{"compound": "an interstitial H2 molecule in amorphous In-Ga-Zn oxide (In:Ga:Zn = 1:2:1)", "system": "mean over sites beside voids, Fermi level at the conduction band minimum, against H2 gas", "method": "HSE", "remark": "a learned potential made the glass; not checked against measurements", "E_f(intact H2, q = 0) [eV]": 0.21}
{"compound": "bare Cu(110) surface", "system": "removal of one surface atom as Cu(g), 0.72 nm² surface cell", "method": "RPBE//r²SCAN+rVV10", "remark": "not checked against measurements; an upper bound", "lowest-energy removal cost among the sites examined, any ligands taken off the surface [eV]": 3.31}
{"compound": "SiH3(NiPr2) adsorbed on bare W(110)", "system": "coverage 0.88 per nm², intact", "method": "rev-vdW-DF2", "remark": "partly dissociated, with a bond stretched by over 18%; at best metastable, as a reacted form is lower in r2SCAN+rVV10", "shortest Si(adsorbate)-W(surface) bond length [angstrom]": 2.50}
{"compound": "aqueous cleavage of the Si-As bond of SiH2(OH)-AsH2 (a cluster model of arsenic-doped silicon) by HF2⁻", "system": "3 additional explicit H₂O, etchant at 1 mol L⁻¹, associative reaction path", "method": "ωB97M-V/C-PCM//B3LYP-D4", "remark": "this method missed its lab check", "relative Gibbs energy of the pre-reactive complex (25 °C, separated reactants as zero) [kJ mol⁻¹]": 21.0, "Gibbs free energy change at 25 °C from the separated reactants to transition state 1 (Si-F bond-forming step) [kJ mol⁻¹]": 48.0, "ΔG(separated reactants → intermediate adduct) at 25 °C [kJ mol⁻¹]": 27.8, "free-energy change from the separated reactants to the second transition state (Si–As bond scission accompanied by hydrogen transfer) at 25 °C [kJ mol⁻¹]": 25.0, "ΔGPC relative to isolated reactants (T = 25 °C) [kJ mol⁻¹]": -77.0}
{"compound": "dissociation step *RhCl(PF3)2 → *RhCl(PF3) + *PF3 on Si/Rh(111) with 10.2 Si atoms per nm² already on the surface", "system": "surface cell area 1.57 nm²", "method": "rev-vdW-DF2", "remark": "this method missed its lab check on clean surfaces' barriers; the surface itself rearranges; only an estimate, as no saddle converged; the clean surface's value is doubtful", "ETS(covered) − ETS(clean), both relative to the gas phase [eV]": -0.10}
{"compound": "adsorbed PtF3 on the Si-terminated (011) facet of PtSi (axes chosen so that b < a < c)", "method": "r²SCAN+rVV10//rev-vdW-DF2", "remark": "the same calculation in rev-vdW-DF2 missed its lab check on binding energies; some starts fell apart, so it may be short-lived", "ΔG of adsorption at 200 °C and a pressure of 10 Pa, harmonic adsorbate model [eV]": -4.35, "ΔG of adsorption at 300 °C and a pressure of 10 Pa, harmonic adsorbate model [eV]": -4.08, "ΔG of adsorption at 400 °C and a pressure of 10 Pa, harmonic adsorbate model [eV]": -3.80}
{"compound": "H-transfer step from adsorbed PH2 to the Co(0001) surface, PH2* → PH* + H*", "method": "r²SCAN+rVV10//rev-vdW-DF2", "remark": "not checked against measurements", "reaction energy with each species adsorbed separately [eV]": -0.39}
{"compound": "the reaction SiH4* → SiH3* + H* on Si-terminated tetragonal MoSi2(112) precovered with 4.0 N(CH3)2 per nm²", "system": "1.24 nm² cell", "method": "RPBE//rev-vdW-DF2", "remark": "an adsorbed state may be short-lived; the saddle has no imaginary mode on a rigid slab", "activation energy of the reverse reaction from the separately adsorbed products [eV]": 1.42}